Calculated properties

Within r2SCAN+rVV10, LaAcAg2P4 [Cm] is found to have a formation energy of -0.89 eV atom⁻¹.